Calculated properties

Task: estimate the PBEsol on r2SCAN+rVV10 geometries result for a free-standing HfO2 slab (parent phase: tetragonal P42/nmc, orientation: (001), cation layers: 6) (top and bottom surfaces each with 2 additional O bonded as peroxide per 25 Å² in-plane cell, indices in the 3.6 × 3.6 × 5.2 Å basis) (remark: not checked against measurements).
Answer: ΔE_bulk of the parent phase relative to the m-phase (P21/c) 134.8 meV per cation

Q: What does LDA on r2SCAN+rVV10 geometries give for a free-standing (001) film of 7 cation layers cut from polar orthorhombic (Pca21) ZrO2 (polar axis c, bare, faces named by its polarization as cut) (remark: not checked against measurements)?
A: The ΔE_bulk of the parent phase relative to the m-phase (P21/c) is 40.1 meV per cation.

Q: What does r2SCAN on r2SCAN+rVV10 geometries give for an unsupported 6-cation-layer (001) slab cleaved from ferroelectric o-Hf0.5Zr0.5O2 (Pca21) (polar axis ∥ c, alternating Hf/Zr planes, 1 HF added per face per 26 Å², +/− faces from as-cut P) (remark: not checked against measurements)?
A: The ΔE_bulk of the parent phase relative to the m-phase (P21/c) is 55.3 meV per cation.